Calculated properties

| crystal | symmetry | case | theory | remark | result |
|---|---|---|---|---|---|
| α-Al2O3 | R-3c | Zr–Zn complex (ZrAl–ZnAl), charge -1, spin 1/2, about C1 symmetry, nucleus: O with 3 Al at 1.81 to 1.94 Å and 1 Zr at 2.10 Å, 2.1 Å from the atom with the most spin | PBEsol on HSE06 geometries | - | isotropic ¹⁷O hyperfine coupling a 2.92 MHz; axial ¹⁷O hyperfine coupling b (A∥ = a + 2b) -5.71 MHz; quadrupole coupling eQVzz/h of ¹⁷O 2.16 MHz; net spin on the atom (in its Voronoi cell) 0.067 electrons |
| bare Al(111) | - | ordered monolayer of the alkyne C8H6 (R-C≡CH → RCC* + ½ H2, R = phenyl), 3.63 molecules per nm², 1 per cell | rev-vdW-DF2 | this kind of calculation missed its lab check; such changes were mostly too negative; a thicker slab binds a little more weakly | change in work function on coating -1.01 eV |
| β-Si3N4 (0001) surface without adsorbates | - | surface Si atom (bonded to 3 N, and to F of the adsorbate; 1.7 Å below the adsorbate-free surface's top heavy atom) beside reacted CF4 (split into CF2 (on N) and 2 × F (on Si)), adsorbed at a surface density of 0.67 × 10¹⁴ per cm² | HSE06 ΔSCF on r2SCAN+rVV10 geometries | its lab check passed, but had no case like this; the surface is metastable, as it has a lower form; other products may be lower | core-level Si 2p3/2 binding energy (from the vacuum level of the adsorbate-free surface, calibrated to one measured line) 107.35 eV; core-level Si 2p3/2 binding-energy shift (relative to the substrate's own line) 0.54 eV |
| F-doped amorphous Ga-Zn-O (one F_O, Ga:Zn = 2:1) | - | in place of an O atom that had two Ga neighbors at 1.83 and 1.84 Å and one Zn neighbor at 2.02 Å | DD-PBE0 | a learned potential made the glass; not checked against measurements; one site in one model | transition level below conduction band (+1/-1) -0.07 eV |
| tetragonal Ba5Hf4O13 | I4/mmm | - | HSE06 on r2SCAN+rVV10 geometries | - | computed band gap 5.2 eV |
| MoO2I2 adsorbed on Mo(321) with a precoverage of 12.6 NH nm⁻² | - | supercell area of 1.11 nm² | optB88-vdW//rev-vdW-DF2 | the same calculation in rev-vdW-DF2 missed its lab check on clean surfaces; it may split as it lands; the clean surface was searched harder than the layer | change in adsorption energy from the clean surface (positive if weaker) 2.76 eV |
| orthorhombic TiSi2 | Cmcm | dissolved Co, chemical-potential range limited by precipitation of the pure elements or by vacancies forming spontaneously, without other compounds as competing phases | PBEsol on r2SCAN geometries | the same calculation in r2SCAN missed its lab check | equilibrium activation energy of diffusion by Si vacancies, from its most stable site (Ti-rich) 1.57 eV; equilibrium activation energy of diffusion by Si vacancies, from its most stable site (Si-rich) 2.83 eV |
| amorphous SiO2 surface with 4.1 OH groups per nm² | - | band of the bend of OH bonded to Hf and Si (mixed with the Si-O stretch of O bonded to Hf and Si; the higher in wavenumber of 2 such; one mode per cell) at the reacting site after the step (O)2HfCl2* + H2O → (O)2HfCl(OH)* + HCl (earlier: HfCl4 binds at O-H and loses Cl as HCl, then the grafted group loses Cl as HCl to another O-H), 1.5 nm² surface cell | HSE06-D3(BJ) | such values missed their lab check in r2SCAN+rVV10; one small patch, and a learned potential made the glass; the product may have lower forms | harmonic wavenumber 1017 cm-1 |
| chlorine substituted for molybdenum at the (103)[010] symmetrical tilt grain boundary in C11b-structured MoSi2 | - | one impurity atom per 0.99 nm² | r2SCAN | not checked against measurements | free-surface segregation energy from a substitutional site in bulk MoSi2 (negative if bound) (solute left where the cleavage finds it) -6.79 eV |
| diffusion of N along the Σ9 (221)[1-10] symmetric tilt grain boundary of fcc Rh | - | - | PBEsol | the same calculation in r2SCAN missed its lab check | migration barrier of the interstitial N (along [1-10]) 0.65 eV; migration barrier of the interstitial N (along [11-4]) 1.74 eV |
| amorphous In-Ga-Zn oxide (In:Ga:Zn = 2:1:3) | - | In atom (bonded to 5 O at 2.05 to 2.20 Å), defect-free, quenched sample 5 | r2SCAN with semicore states | such values missed their lab check, which had only other elements; a learned potential made the glass | quadrupole coupling C_Q of ¹¹⁵In 191 MHz |
| amorphous In-Ga-Zn oxide (In:Ga:Zn = 2:3:1) | - | O atom (bonded to 2 Ga and 1 Zn; 2.91 Å from the defect) at an O vacancy with one H 2.5 Å away (charge -1; as H on metal; the missing O was bonded to 2 Ga and 1 Zn; the metals nearest to the vacant site are Ga at 1.4 Å, Zn at 1.6 Å, Ga at 2.9 Å, Ga at 3.4 Å and Zn at 3.4 Å) | r2SCAN | not checked against measurements; a learned potential made the glass; metals trap two of the electrons, and in HSE06 such forms are almost never as stable as charge +1; without the cell's charged background, about 0.2 eV higher per unit of positive charge; with the core hole its sign may differ | initial-state O 1s binding-energy shift (relative to its element's mean in the defect-free film) 0.42 eV; initial-state O 1s binding-energy shift (relative to the same atom without the defect) -0.16 eV |
| Zr adatom on clean anatase-TiO2(101), single-adatom limit | - | - | transition-state theory on PBEsol with r2SCAN+rVV10's prefactor | the same calculation in r2SCAN+rVV10 missed its lab check on barriers; the adatom is metastable, as it's lower once it enters or rearranges the surface | rate per path of hopping in the easiest direction (25 °C) 1.6e-18 s⁻¹; rate per path of hopping in the easiest direction (100 °C) 2.1e-12 s⁻¹; rate per path of hopping in the easiest direction (250 °C) 2e-05 s⁻¹; rate per path of hopping in the easiest direction (400 °C) 0.15 s⁻¹ |
| AlN | - | S–Ge complex (SN–GeAl), ground-state structure at each charge state q | DD-r2SCAN | not checked against measurements | relaxation volume (charge -1, Fermi level at the valence band top) 21.9 Å³; relaxation volume (charge -1, Fermi level at the conduction band bottom) 14.9 Å³; slope of the formation energy with tensile biaxial strain in the (001) plane (charge -1, Fermi level at the valence band top) -455 meV/%; slope of the formation energy with tensile strain under uniaxial stress along [100] (charge -1, Fermi level at the valence band top, minimum over orientations) -177 meV/%; slope of the formation energy with tensile strain under uniaxial stress along [100] (charge -1, Fermi level at the valence band top, maximum over orientations) -132 meV/% |
| EtCp adsorbed on Ni/Si-terminated NiSi(111) precovered with 1.3 (EtCp) per nm² | - | supercell area of 1.54 nm² | optB88-vdW//rev-vdW-DF2 | the same calculation in rev-vdW-DF2 missed its lab check on clean surfaces | formation energy (against CH4(g) and H2(g)) 5.21 eV |
| tetragonal rutile SnO2 | - | Al–Al complex (AlSn–AlSn), charge -1, spin 1/2, about Cs symmetry, nucleus: Sn with 6 O at 2.06 to 2.09 Å, 4.67 Å from the atom with the most spin | r2SCAN on HSE06 geometries | - | net spin on the atom (in its Voronoi cell) -0.001 electrons |